DFT results

compound; case; method; remark; Arrhenius activation energy of molecular desorption at 250 °C [eV]; log10 of the prefactor of molecular desorption in s⁻¹ at 250 °C; log10 of the first-order rate constant for molecular desorption in s⁻¹ at 150 °C; log10 of the first-order rate constant for molecular desorption in s⁻¹ at 250 °C
Cu2O(100) with 5.6 bridging OH per nm² (a model of copper's native oxide); Mo(CO)6 adsorbed, 1.43 nm² cell; transition-state theory on r²SCAN+rVV10; not checked against measurements; 0.44; 16.7; 11.4; 12.5